Simulation summary

Calculations on a vacancy on an O site with S incorporated, near the interface of Al$_2$O$_3$ on In$_{0.5}$Ga$_{0.5}$As(001) with As termination (1.0 Å inside the amorphous Al$_2$O$_3$ layer from interface 1, the top As-terminated (001) In$_{0.5}$Ga$_{0.5}$As face) with HISS (remark: one site in one model; shallow levels aren't counted) yield a thermodynamically stable charge state for all Fermi levels in the In$_{0.5}$Ga$_{0.5}$As gap of 0.00 e.